Formula; Symmetry; System; Functional; Remark; Surface energy [J/m²]
Gd3AlTa12O36 (gadolinium aluminum tantalum oxide); Cm; (0 1 0) face; r²SCAN; may be polar; 1.7